First-principles data

[HSE06 hybrid DFT] Sr2GeS4 (Ama2): calculated bandgap energy = 3.75 eV
[HSE06 hybrid DFT] Ca2CmO4 (Pbam): calculated bandgap energy = 1.77 eV
[HSE06 hybrid DFT] BiCrGeO5 (P-1): calculated bandgap energy = 3.28 eV
[r2SCAN meta-GGA] LaRu2Al3 (Cmcm): calculated bandgap energy = 0.00 eV
[HSE06 hybrid DFT] Cs2PaU3O12 (R-3m): calculated bandgap energy = 1.82 eV
[r2SCAN meta-GGA] Ba2AgIn3Ge4 (P-4m2): calculated bandgap energy = 0.00 eV
[r2SCAN meta-GGA] Fe3Pt12Al (P4/mmm): calculated bandgap energy = 0.00 eV
[HSE06 hybrid DFT] FrCl3 (Pnma): calculated bandgap energy = 3.81 eV
[HSE06 hybrid DFT] LaY2As3 (P-3m1): calculated bandgap energy = 0.00 eV
[r2SCAN+rVV10] SrBiSb2 (P4/mmm): calculated bandgap energy = 0.00 eV
[HSE06 hybrid DFT] Cs2RbHfOF5 (I4mm): calculated bandgap energy = 6.10 eV
[r2SCAN+rVV10] ordered La3SiTe1.5Se0.5 (C2/m): calculated bandgap energy = 0.00 eV
[HSE06 hybrid DFT] Tl2LaP2S7 (C2/m): calculated bandgap energy = 3.06 eV
[HSE06 hybrid DFT] Fr3Y(AsO4)2 (P-3m1): calculated bandgap energy = 5.55 eV
[HSE06 hybrid DFT] CaLa2NpN4 (Fmm2): calculated bandgap energy = 0.94 eV
[r2SCAN meta-GGA] Mn2CoZn (P4mm): calculated bandgap energy = 0.00 eV